4H-SiC (space group P63mc), B on Si's site next to F on C's site, 4H polytype, charge +1, spin 1/2, on the hexagonal site of Si and the quasi-cubic site of C, about C1 symmetry, nucleus: Si with 1 F at 1.83 Å and 3 C at 1.83 to 1.85 Å, 3.47 Å from the atom with the most spin | HSE06 (remark: this charge is never the stable one; the isotropic part lacks core polarization) | isotropic hyperfine interaction with the ²⁹Si nucleus -6.97 MHz | ²⁹Si anisotropic hyperfine parameter b (with A∥ = a + 2b) -5.25 MHz